r2SCAN run on Mn2Ir4HgGe in R-3m finished: volume = 14.7 Å³/atom
r2SCAN run on MgGe2WO5 in P3m1 (remark: doubtful) finished: density of states within about 0.2 eV of the Fermi level = 0.296 states/eV per atom
PBEsol run on Ta₃Ru₂ in No. 123, under 4.5 GPa pressure finished: change in volume = -1.649 %
HSE06@PBE run on SnGeBi₄S₈ in No. 12 finished: theoretical band gap = 0.99 eV
LDA run on InSc₅N₆ in No. 187 (remark: doubtful: it includes the strain energy of another functional's geometry) finished: energy of formation = -1.78 eV/atom
PBE run on Cd4Zn2S3Se3 in P3m1 (remark: doubtful: it includes the strain energy of another functional's geometry) finished: energy of formation = -0.67 eV/atom
PBE+D3(BJ) run on CdSnO₂ in No. 6 finished: theoretical band gap = 0.00 eV
LDA run on Ni₅Cd₄Ga in No. 83, using the Ni₅Zn₄Ga cell parameters finished: density of states within about 0.2 eV of the Fermi level = 0.503 states/eV per atom
PBEsol run on SnWO5 in Pmc21, +2% uniaxial strain along [001], other dimensions held (remark: without LO-TO splitting) finished: top optical phonon = 1016 cm-1
PBEsol run on Ti₃NiSi₄ in No. 6 finished: shortest distance from Si to its first shell of neighbours = 2.274 Å, longest distance from Si to its first shell of neighbours = 3.036 Å
r2SCAN run on hcp Hf in P63/mmc, +1.5% biaxial strain in the (10-10) plane, other dimensions held finished: lowest optical phonon at the zone centre (negative if imaginary) = 76.57 cm⁻¹
PBE+D3(BJ) run on InNbS₄ in No. 187, ε_biax = +2.4% in the (0001) plane finished: lattice constant a = 3.482 Å, lattice constant c = 11.47 Å, density = 4.634 g/cm³, mean distance to the nearest neighbour = 2.551 Å, shortest distance from Nb to its first shell of neighbours = 2.504 Å, longest distance from Nb to its first shell of neighbours = 2.504 Å